Simulation summary

c-In2O3, nitrogen-for-oxygen substitution next to a nitrogen-for-oxygen substitution, charge +3, spin 1/2, about C1 symmetry, nucleus: In with 5 O at 2.09 to 2.20 Å and 1 N at 2.45 Å, 2.45 Å from the atom with the most spin; r²SCAN on HSE06 geometries; ¹¹⁵In nuclear quadrupole coupling constant 238 MHz; Voronoi spin population of the atom 0.024 electrons